DFT results

Hg3BeTe4 (mercury beryllium telluride) (I-42m) by r²SCAN+rVV10 -> electrons per atom (filled shells, Hg 5d) 10, band centre from the valence band top (filled shells, Hg 5d) -7.02 eV, electrons per atom (filled shells, Te 5s) 1.8, band centre from the valence band top (filled shells, Te 5s) -11.34 eV, electrons per atom (filled shells, Te 5p) 4.7, band centre from the valence band top (filled shells, Te 5p) -2.56 eV
Rb3Hg2Cl7 (rubidium mercury chloride) (I4/mmm) by r²SCAN+rVV10 -> electrons per atom (filled shells, Rb 4p) 6.0, band centre from the valence band top (filled shells, Rb 4p) -9.54 eV, electrons per atom (filled shells, Hg 5d) 10, band centre from the valence band top (filled shells, Hg 5d) -5.73 eV, electrons per atom (filled shells, Cl 3p) 5.7, band centre from the valence band top (filled shells, Cl 3p) -1.91 eV
Na3GeSe3 (P21/c) by r²SCAN+rVV10 -> electrons per atom (filled shells, Ge 4s) 1.3, band centre from the valence band top (filled shells, Ge 4s) -9.01 eV, electrons per atom (filled shells, Ge 4p) 2.4, electrons per atom (filled shells, Se 4p) 4.9, band centre from the valence band top (filled shells, Se 4p) -1.60 eV
RbBaInAs2 (rubidium barium indium arsenide) (C2/m) by r²SCAN+rVV10 -> electrons per atom (filled shells, In 5p) 1.8, electrons per atom (filled shells, As 4s) 1.7, band centre from the valence band top (filled shells, As 4s) -9.77 eV, electrons per atom (filled shells, As 4p) 4.3, band centre from the valence band top (filled shells, As 4p) -1.57 eV